{"compound": "orthorhombic BaSr2O3", "space_group": "Immm", "system": "Ca_{Ba}, 20% Ca", "method": "DFT-HSE06", "calculated widest gap near the Fermi level [eV]": 4.154, "calculated gap between filled and empty levels [eV]": 4.154}
{"compound": "trigonal Ga6TeSe5", "space_group": "P3m1", "system": "neutral V_{Se} (site 3 of 5), 36-atom cell", "method": "B3PW91", "calculated widest gap near the Fermi level [eV]": 1.173, "calculated gap between filled and empty levels [eV]": 1.173}
{"compound": "double perovskite Sr2AlTaO6", "space_group": "Fm-3m", "method": "AM05", "calculated widest gap near the Fermi level [eV]": 3.603, "calculated gap between filled and empty levels [eV]": 3.603}
{"compound": "monoclinic HgZn4S2Te3", "space_group": "Cm", "system": "neutral S_{Te} (next to 1 Hg and 3 Zn), 30-atom cell", "method": "DFT-HSE06", "calculated widest gap near the Fermi level [eV]": 1.196, "calculated gap between filled and empty levels [eV]": 1.196}
{"compound": "Mg3Cd2Zn3Se8", "space_group": "Pm", "system": "P substituting for Se (site 7 of 8), 1 in 16", "method": "DFT-HSE06", "calculated widest gap near the Fermi level [eV]": 1.543, "calculated gap between filled and empty levels [eV]": 0.000, "net spin moment of the cell [μB]": 1, "largest spin moment on one atom [μB]": 0.288}
{"compound": "RhPCl2", "system": "Te_{P} in a sheet, 1 in 9", "method": "DFT (LDA)", "remark": "doubtful: the moment doesn't fit the electron count, so bands are partly filled on this k-mesh", "calculated widest gap near the Fermi level [eV]": 1.013, "calculated gap between filled and empty levels [eV]": 0.000}
{"compound": "double perovskite Ca2OsInO6", "system": "neutral V_{O} (next to 1 Os), 40-atom cell", "method": "DFT-HSE06", "remark": "not the ground state", "calculated widest gap near the Fermi level [eV]": 1.764, "calculated gap between filled and empty levels [eV]": 1.764, "net spin moment of the cell [μB]": 12, "largest spin moment on one atom [μB]": 1.700}
{"compound": "tetragonal ordered In0.4Al0.6N", "space_group": "I-4m2", "method": "AM05", "calculated widest gap near the Fermi level [eV]": 1.479, "calculated gap between filled and empty levels [eV]": 1.479}
{"compound": "ZnGa6SnN8", "space_group": "Pm", "system": "neutral Zn-on-Ga antisite (site 5 of 6), 32-atom cell", "method": "DFT-HSE06", "calculated widest gap near the Fermi level [eV]": 2.161, "calculated gap between filled and empty levels [eV]": 0.000}
{"compound": "KAuSe2", "space_group": "P4/mbm", "system": "Mg substituting for Au, 12.5% Mg", "method": "DFT-r2SCAN", "calculated widest gap near the Fermi level [eV]": 1.020, "calculated gap between filled and empty levels [eV]": 0.000}
{"compound": "orthorhombic Rb2MnSe2", "space_group": "Ibam", "system": "Na_{Rb}, 1 in 12", "method": "DD-r²SCANH", "remark": "not the ground state", "calculated widest gap near the Fermi level [eV]": 3.258, "calculated gap between filled and empty levels [eV]": 3.258, "net spin moment of the cell [μB]": 30, "largest spin moment on one atom [μB]": 4.521}
{"compound": "monoclinic Li3LuBr6", "space_group": "C2", "method": "DFT-HSE06", "calculated widest gap near the Fermi level [eV]": 5.839, "calculated gap between filled and empty levels [eV]": 5.839}